Calculated properties

tetragonal N4 Ta1 Ti4 (I4/m, #87), (100) facet, 10.0 Å slab
functional: GAM
average DOS within approximately ±0.2 eV of the Fermi level: 0.550 states/eV per atom

monoclinic C1 Ti1 Zr1 (C2/m, #12), (110) facet, 12.2 Å slab
functional: vdW-DF-cx
average DOS within approximately ±0.2 eV of the Fermi level: 0.800 states/eV per atom

rhombohedral Fe1 Ni1 Pd1 Pt1 (R3m, #160), (11-20) facet, 8.0 Å slab
functional: HSE
average DOS within approximately ±0.2 eV of the Fermi level: 0.312 states/eV per atom
spin polarization P close to the Fermi level: -38.60 %
highest spin moment of any atom: 3.455 μB

orthorhombic Co1 Cr3 (Cmcm, #63), (001) facet, 4.0 Å slab
functional: r²SCAN
remark: doubtful
average DOS within approximately ±0.2 eV of the Fermi level: 0.918 states/eV per atom
spin polarization P close to the Fermi level: 38.10 %
highest spin moment of any atom: 2.812 μB

rhombohedral C4 Ta3 Ti1 (R-3m, #166), (11-20) facet, 4.7 Å slab
functional: r²SCAN
average DOS within approximately ±0.2 eV of the Fermi level: 0.513 states/eV per atom

Ir4Al (I4/m)
functional: HSE
average DOS within approximately ±0.2 eV of the Fermi level: 0.570 states/eV per atom

RhCo (I41/amd)
functional: BLYP
average DOS within approximately ±0.2 eV of the Fermi level: 1.639 states/eV per atom
Fermi velocity averaged over the Fermi surface: 2.825 10⁵ m/s
spin polarization P close to the Fermi level: -4.85 %
highest spin moment of any atom: 1.404 μB

trigonal Ag1 Al4 Cu1 (P3m1, #156), (11-20) facet, 8.5 Å slab
functional: r²SCAN
remark: doubtful
average DOS within approximately ±0.2 eV of the Fermi level: 0.300 states/eV per atom

tetragonal Hf4 Mg1 Zr5 (P4/mmm, #123), (110) facet, 8.9 Å slab
functional: GGA-PBEsol
average DOS within approximately ±0.2 eV of the Fermi level: 1.453 states/eV per atom

HfTa2Mn3 (P4/mmm), (110) surface, 6.5 Å film
functional: HSE
average DOS within approximately ±0.2 eV of the Fermi level: 0.583 states/eV per atom
spin polarization P close to the Fermi level: -37.07 %
highest spin moment of any atom: 3.483 μB

monoclinic Al1 Cu5 Ni2 Pt2 (C2, #5)
functional: HSE
average DOS within approximately ±0.2 eV of the Fermi level: 0.342 states/eV per atom

monoclinic Pt3 S2 Se2 Te2 (Cm, #8)
functional: LDA
average DOS within approximately ±0.2 eV of the Fermi level: 0.304 states/eV per atom